Computed values

Rh (fcc) sigma-3 (112)[1$\bar{1}$0] symmetric tilt grain boundary containing Cl, solute on the Rh site 1.1 Å away from the interface plane, boundary area of 0.71 nm² per solute atom by r2SCAN meta-GGA (remark: this method missed its lab check) -> segregation energy relative to a substitutional site in bulk Rh (negative = favorable segregation) -0.62 eV